Calculated properties

1. BAs(110)/InP(110) junction: r2SCAN+rVV10 work of separation 1.43 J/m², shortest distance across 1.95 Å, interface dipole 0.729 eV